Y₄MgAg₂Zn (R3̄m) by DFT-r2SCAN → Vzz(Mg) -0.59 ×10²¹ V/m², Mg quadrupolar asymmetry parameter ηQ 0.00, abs(CQ) for Mg 2.84 MHz, highest Mg NQR frequency 0.853 MHz, Vzz(Zn) 2.05 ×10²¹ V/m², Zn quadrupolar asymmetry parameter ηQ 0.00
GaZr4Se8 (R-3m) by r2SCAN+rVV10 → Vzz(Ga) 0.04 ×10²¹ V/m²
C₂₂H₁₆N₂O₂ (P1̄) by r2SCAN+rVV10 → Vzz(O) -15.4 ×10²¹ V/m², O quadrupolar asymmetry parameter ηQ 0.24, abs(CQ) for O 9.52 MHz, highest O NQR frequency 2.82 MHz, Vzz(N) -6.36 ×10²¹ V/m², N quadrupolar asymmetry parameter ηQ 0.38
Mg₂HfZr₄ (Cmmm) by DFT-r2SCAN → Vzz(Mg) -0.83 ×10²¹ V/m², Mg quadrupolar asymmetry parameter ηQ 0.97, abs(CQ) for Mg 3.97 MHz, highest Mg NQR frequency 1.06 MHz, Vzz(Hf) 2.15 ×10²¹ V/m², Hf quadrupolar asymmetry parameter ηQ 0.23
ordered Ni₃Ge₀.₅Si₀.₅ (P4/mmm) by DFT-r2SCAN → Vzz(Ge) 0.97 ×10²¹ V/m², Ge quadrupolar asymmetry parameter ηQ 0.00, abs(CQ) for Ge 4.60 MHz, highest Ge NQR frequency 0.767 MHz, Vzz(Si) -0.34 ×10²¹ V/m², Si quadrupolar asymmetry parameter ηQ 0.00
Li₃CaCuN₂ (Imma) by DFT-r2SCAN → Vzz(Ca) 2.27 ×10²¹ V/m², Ca quadrupolar asymmetry parameter ηQ 0.90, abs(CQ) for Ca 2.24 MHz, highest Ca NQR frequency 0.438 MHz, Vzz(Cu) -10.8 ×10²¹ V/m², Cu quadrupolar asymmetry parameter ηQ 0.08
C₇H₈N₂S (P2₁/c) by r2SCAN+rVV10 → Vzz(S) 16.0 ×10²¹ V/m², S quadrupolar asymmetry parameter ηQ 0.45, abs(CQ) for S 26.8 MHz, highest S NQR frequency 13.8 MHz
FrCeAuSe₃ (Cmcm) by r2SCAN+rVV10 → Vzz(Fr) 15.3 ×10²¹ V/m², Fr quadrupolar asymmetry parameter ηQ 0.52
La₆C₂NF₃ (C2/m) by DFT-r2SCAN → Vzz(C) 0.28 ×10²¹ V/m², C quadrupolar asymmetry parameter ηQ 0.16, Vzz(N) 0.39 ×10²¹ V/m², N quadrupolar asymmetry parameter ηQ 0.41, abs(CQ) for N 0.195 MHz, highest N NQR frequency 0.166 MHz
BaCu₄Al₂ (I4/mcm) by DFT-r2SCAN → Vzz(Ba) 23.7 ×10²¹ V/m², Ba quadrupolar asymmetry parameter ηQ 0.00, abs(CQ) for Ba 135 MHz, highest Ba NQR frequency 67.5 MHz, Vzz(Cu) -2.68 ×10²¹ V/m², Cu quadrupolar asymmetry parameter ηQ 0.35
ZnPaF₆ (Fm3̄m) by DFT-r2SCAN → Vzz(Zn) 0.00 ×10²¹ V/m², Vzz(Pa) 0.00 ×10²¹ V/m², Vzz(F) 6.80 ×10²¹ V/m², F quadrupolar asymmetry parameter ηQ 0.00
Sc₄AgGaAl₂ (R3̄m) by DFT-r2SCAN → Vzz(Ag) 0.31 ×10²¹ V/m², Ag quadrupolar asymmetry parameter ηQ 0.00, Vzz(Ga) -0.55 ×10²¹ V/m², Ga quadrupolar asymmetry parameter ηQ 0.00, abs(CQ) for Ga 2.27 MHz, highest Ga NQR frequency 1.14 MHz
Zr₆O₂N (Pnnm) by DFT-r2SCAN → Vzz(O) -0.93 ×10²¹ V/m², O quadrupolar asymmetry parameter ηQ 0.14, abs(CQ) for O 0.574 MHz, highest O NQR frequency 0.171 MHz, Vzz(N) -0.64 ×10²¹ V/m², N quadrupolar asymmetry parameter ηQ 0.52
Ca2Pd5Au4 (Fmmm) by DFT-r2SCAN → Vzz(Ca) 2.79 ×10²¹ V/m², Ca quadrupolar asymmetry parameter ηQ 0.29, abs(CQ) for Ca 2.75 MHz, highest Ca NQR frequency 0.585 MHz
RbPaCl₅ (C2/c) by r2SCAN+rVV10 → Vzz(Rb) -2.41 ×10²¹ V/m², Rb quadrupolar asymmetry parameter ηQ 0.84, abs(CQ) for Rb 7.78 MHz, highest Rb NQR frequency 4.33 MHz
Cs₂MgCrS₄ (Fddd) by r2SCAN+rVV10 → Vzz(S) 4.54 ×10²¹ V/m², S quadrupolar asymmetry parameter ηQ 0.38, abs(CQ) for S 7.61 MHz, highest S NQR frequency 3.90 MHz
W₂Mo₅ (C2/m) by DFT-r2SCAN → Vzz(W) -0.77 ×10²¹ V/m², W quadrupolar asymmetry parameter ηQ 0.09
Ca₃Mg₄Pd₄ (Immm) by DFT-r2SCAN → Vzz(Mg) -0.52 ×10²¹ V/m², Mg quadrupolar asymmetry parameter ηQ 0.32, abs(CQ) for Mg 2.48 MHz, highest Mg NQR frequency 0.731 MHz
MgSn(SO₄)₂ (C2/m) by DFT-r2SCAN → Vzz(S) -0.95 ×10²¹ V/m², S quadrupolar asymmetry parameter ηQ 0.79, abs(CQ) for S 1.60 MHz, highest S NQR frequency 0.877 MHz
Zr4RuRh3 (I4/mmm) by DFT-r2SCAN → Vzz(Zr) 1.85 ×10²¹ V/m², Zr quadrupolar asymmetry parameter ηQ 0.31, abs(CQ) for Zr 7.88 MHz, highest Zr NQR frequency 2.32 MHz, Vzz(Ru) 0.50 ×10²¹ V/m², Ru quadrupolar asymmetry parameter ηQ 0.00
Ba₃Co₂Sn₇ (Cmmm) by DFT-r2SCAN → Vzz(Co) -5.86 ×10²¹ V/m², Co quadrupolar asymmetry parameter ηQ 0.69, abs(CQ) for Co 59.6 MHz, highest Co NQR frequency 12.1 MHz
RbK3Cr2O8 (P-3m1) by DFT-r2SCAN → Vzz(Rb) -11.0 ×10²¹ V/m², Rb quadrupolar asymmetry parameter ηQ 0.00, abs(CQ) for Rb 35.5 MHz, highest Rb NQR frequency 17.7 MHz, Vzz(Cr) -0.72 ×10²¹ V/m², Cr quadrupolar asymmetry parameter ηQ 0.00
RbBiZnTe₃ (P2₁/m) by r2SCAN+rVV10 → Vzz(Rb) -0.99 ×10²¹ V/m², Rb quadrupolar asymmetry parameter ηQ 0.43, abs(CQ) for Rb 3.19 MHz, highest Rb NQR frequency 1.64 MHz, Vzz(Bi) -6.30 ×10²¹ V/m², Bi quadrupolar asymmetry parameter ηQ 0.51
LuSn₂ (Cmcm) by DFT-r2SCAN → Vzz(Lu) -0.51 ×10²¹ V/m², Lu quadrupolar asymmetry parameter ηQ 0.47, abs(CQ) for Lu 43.3 MHz, highest Lu NQR frequency 9.06 MHz
Ca₂Al(OH)₆Br·2H₂O (P1̄) by r2SCAN+rVV10 → Vzz(Ca) 0.58 ×10²¹ V/m², Ca quadrupolar asymmetry parameter ηQ 0.48, abs(CQ) for Ca 0.577 MHz, highest Ca NQR frequency 0.121 MHz, Vzz(Al) 0.14 ×10²¹ V/m², Al quadrupolar asymmetry parameter ηQ 0.75
Ba₆CuAu₃ (P2₁/m) by DFT-r2SCAN → Vzz(Cu) -3.35 ×10²¹ V/m², Cu quadrupolar asymmetry parameter ηQ 0.14, abs(CQ) for Cu 17.8 MHz, highest Cu NQR frequency 8.93 MHz
NiSiSe (Pca2₁) by DFT-r2SCAN → Vzz(Ni) -1.93 ×10²¹ V/m², Ni quadrupolar asymmetry parameter ηQ 0.82, abs(CQ) for Ni 7.56 MHz, highest Ni NQR frequency 4.18 MHz, Vzz(Si) 3.68 ×10²¹ V/m², Si quadrupolar asymmetry parameter ηQ 0.12
BiRhO₃ (Pnma) by DFT-r2SCAN → Vzz(Bi) -14.8 ×10²¹ V/m², Bi quadrupolar asymmetry parameter ηQ 0.66, abs(CQ) for Bi 151 MHz, highest Bi NQR frequency 24.2 MHz, Vzz(Rh) -2.93 ×10²¹ V/m², Rh quadrupolar asymmetry parameter ηQ 0.45
Fe₃InSnS₂ (R3̄m) by DFT-r2SCAN → Vzz(Fe) 7.10 ×10²¹ V/m², Fe quadrupolar asymmetry parameter ηQ 0.42, Vzz(In) -26.6 ×10²¹ V/m², In quadrupolar asymmetry parameter ηQ 0.00, abs(CQ) for In 497 MHz, highest In NQR frequency 82.8 MHz
Mn₃Pd₇Cu₂ (Fmmm) by DFT-r2SCAN → Vzz(Cu) -1.72 ×10²¹ V/m², Cu quadrupolar asymmetry parameter ηQ 0.14, abs(CQ) for Cu 9.12 MHz, highest Cu NQR frequency 4.58 MHz
ScGeMoO₆ (P4₂nm) by r2SCAN+U → Vzz(Sc) 2.96 ×10²¹ V/m², Sc quadrupolar asymmetry parameter ηQ 0.99, abs(CQ) for Sc 15.7 MHz, highest Sc NQR frequency 3.01 MHz, Vzz(Ge) -3.14 ×10²¹ V/m², Ge quadrupolar asymmetry parameter ηQ 0.97
TlAgUSe3 (Cmcm) by r2SCAN+rVV10 → Vzz(Tl) 3.31 ×10²¹ V/m², Tl quadrupolar asymmetry parameter ηQ 0.82, Vzz(Ag) -4.61 ×10²¹ V/m², Ag quadrupolar asymmetry parameter ηQ 0.00